Task: estimate the r2SCAN result for ordered Hf0.5Ti1.5As in I4mm, #107.
Answer: volume 16.6 Å³/atom